Simulation summary

crystal; symmetry; functional; remark; mixing enthalpy with respect to Cc CdZn2S3 and Cc CdMg2S3 [meV per atom]
Cd2MgZn3S6; P1; DFT-LDA; doubtful: it includes the strain energy of another functional's geometry; 4.899